First-principles data

crystal	symmetry	system	functional	largest shift of a host atom [Å]
ordered In0.4Ga0.6P	C2	neutral native phosphorus interstitial (P(i)), 30-atom simulation cell	r²SCAN	1.002